Q: What does r²SCAN give for Tb3HO4 (#187)?
A: The ΔEf is -3.3 eV/atom.

Task: estimate the r²SCAN result for the niobium rhodium boride NbRhB (#189).
Answer: ΔEf -0.6 eV/atom

Q: What does r²SCAN give for the rubidium tantalum telluride Rb3TaTe4 (#217)?
A: The ΔEf is -1.0 eV/atom.

Task: estimate the PBE result for PtSnS (P213).
Answer: ΔEf -0.6 eV/atom

Task: estimate the r²SCAN result for BaHg2In intermetallic (#225).
Answer: ΔEf -0.5 eV/atom

Q: What does r2SCAN+rVV10 give for the lead bismuth thorium nitride PbBiTh4N4 (#67)?
A: The ΔEf is -1.7 eV/atom.

Task: estimate the PBE result for the barium copper nitride BaCuN (#15).
Answer: ΔEf -0.4 eV/atom

Task: estimate the r2SCAN+rVV10 result for the rubidium manganese aluminum oxide RbMn2AlO6 (#148).
Answer: ΔEf -2.4 eV/atom

Q: What does r²SCAN give for CsAg2F7 (Pbcn)?
A: The ΔEf is -1.6 eV/atom.

Q: What does r²SCAN give for TiMo2Al intermetallic (#131)?
A: The ΔEf is -0.3 eV/atom.

Q: What does r²SCAN give for YFe4B12 (Immm)?
A: The ΔEf is 0.3 eV/atom.

Q: What does r2SCAN+rVV10 give for RbAuBr3 (I4/mmm)?
A: The ΔEf is -1.0 eV/atom.

Task: estimate the r²SCAN result for K7Gd4Cu4Mo8O40 (#1).
Answer: ΔEf -2.2 eV/atom

Task: estimate the r2SCAN+U result for Li2MnSiO4 (#1).
Answer: ΔEf -2.6 eV/atom

Task: estimate the r2SCAN+rVV10 result for CdMn2S4 (I41/amd).
Answer: ΔEf -0.9 eV/atom

Q: What does r²SCAN give for the barium manganese iron arsenide BaMnFeAs2 (#66)?
A: The ΔEf is -0.8 eV/atom.

Task: estimate the PBE result for ZrPt4 intermetallic (#87).
Answer: ΔEf -0.7 eV/atom

Task: estimate the PBE result for Cs2Au3O2Cl (#166).
Answer: ΔEf -0.8 eV/atom

Task: estimate the r2SCANh result for Cs2PtAu2(CN)4 (#2).
Answer: ΔEf -0.1 eV/atom

Q: What does r²SCAN give for the titanium tin telluride TiSnTe (#129)?
A: The ΔEf is -0.4 eV/atom.

Q: What does r2SCAN+U give for LaMnSbO6 (#149)?
A: The ΔEf is -2.4 eV/atom.

Q: What does r²SCAN give for B3O4F (P21)?
A: The ΔEf is -2.6 eV/atom.

Task: estimate the r2SCAN+rVV10 result for the manganese fluoride Mn4F13 (#1).
Answer: ΔEf -2.8 eV/atom

Task: estimate the r2SCAN+rVV10 result for TaNb4MoSn2 intermetallic (#115).
Answer: ΔEf -0.2 eV/atom